LaTaO4 (Cmc21), (110) surface, 7.6 Å film by GGA-PBEsol → γ_surf 0.97 J/m²
CaZnP (001) surface (C2/m), 18.8 Å thick by LDA+U (remark: doubtful: it includes the strain energy of another functional's geometry) → γ_surf 0.62 J/m²
CrPdAs (001) surface (Pnma), 15.1 Å thick by GGA-PBEsol → γ_surf 1.38 J/m²
beta-AgAlO2 (100) surface, 13.4 Å thick by r2SCAN+D3(BJ)-ATM → γ_surf 1.43 J/m²
Sc4CN (C2/m), (010) surface, 8.1 Å film by MACE-MPA-0 (machine-learned potential) → γ_surf 1.65 J/m²
AgBi2F8 (110) surface (C2/m), 7.0 Å thick by DFT-LDA (remark: doubtful: it includes the strain energy of another functional's geometry) → γ_surf 0.63 J/m²
BaCuGa2 (110) surface (Cmcm), 7.8 Å thick by HSE12s (remark: doubtful: it includes the strain energy of another functional's geometry) → γ_surf 0.87 J/m²
Mg4AgGa5 (110) surface (P4/mmm), 8.4 Å thick by r2SCAN+SOC (remark: doubtful: it includes the strain energy of another functional's geometry) → γ_surf 0.74 J/m²